First-principles data

Formula & Symmetry & System & Method & Remark & Result & measured \\
\hline
Sn$_{7}$Se$_{6}$Te & C2/m & - & PBEsol & - & ⟨d⟩ from the Sn site to its 6 NNs 3.000 Å & - \\
GaAlO3 & Cm & - & PBEsol & - & ρ$_{calc}$ 4.805 g/cm3; mean NN distance 1.827 Å; a-axis length 12.07 Å; lattice constant b 2.983 Å; c 5.722 Å; angle β between the conventional lattice vectors a and c 103.8 ° & - \\
GaAlP2 & P2/m & - & PBEsol & - & enthalpy of formation -0.28 eV per atom & - \\
GaBAs$_{2}$ & R3m & - & MACE-MPA-0 (machine-learned potential) & - & average volume per atom 18.8 Å^3/atom & - \\
ordered PbSe$_{0.875}$Te$_{0.125}$ & C2/m & - & WC & - & computed E$_{gap}$ 0.24 eV & - \\
rutile TiO2 & P42/mnm & - & PW91 & - & computed E$_{g}$^dir 1.830 eV & smallest direct gap = 3.2 eV (rutile) \\
Zr3Ge2SiN8 & Pm & - & mBJ & - & computed E$_{g}$^dir 2.981 eV & - \\
WMoSeTe$_{2}$S & P3m1 & under biaxial strain of +1% in the (0001) plane & rev-vdW-DF2 & - & electron effective mass m* 0.87 m_e & - \\
In2GaAl3N6 & P3m1 & - & PBEsol0 & - & computed E$_{g}$^dir 2.808 eV & - \\
CaY & Pm-3m & -3% axial strain in the [110] direction & PBE & - & ρ$_{calc}$ 3.020 g/cm3; mean NN distance 3.570 Å; shortest Ca–neighbor distance in the first coordination shell 3.570 Å; longest center-to-vertex distance in the Ca coordination polyhedron 3.606 Å; mean lateral strain ε$_{lat}$ 1.234 % & - \\
Mg$_{4}$SSe$_{2}$Te & P3m1 & - & PET-OMAD-S (machine-learned potential) & without LO-TO splitting & highest Γ-point phonon frequency 358 cm-1 & - \\
TiSi (titanium monosilicide) & Cmmm & under biaxial strain of +4.5% in the (010) plane & RPBE & - & average volume per atom 15.0 Å^3/atom & - \\
Cd3SSeTe & P3m1 & +3% biaxial strain in the (0001) plane & PET-OMat-S (machine-learned potential) & - & average volume per atom 31.8 Å^3/atom & - \\
AlBAs$_{2}$ & P-3m1 & - & PBE+D3(BJ) & - & average volume per atom 17.5 Å^3/atom & - \\
Na4MnN2S & P4/mmm & - & r²SCAN & - & D(E) averaged from about 0.2 eV below to about 0.2 eV above E$_{F}$ 0.244 states/eV per atom & - \\
WMoN2 & P63/mmc & -1.6% biaxial strain in the (0001) plane & PBEsol & - & average volume per atom 9.7 Å^3/atom & - \\